{"compound": "ordered W0.5Mo0.5Si2 (110)", "space_group": "P4/mmm, No. 123", "system": "t_film = 9.0 Å", "method": "PW91", "work function [eV]": 4.29}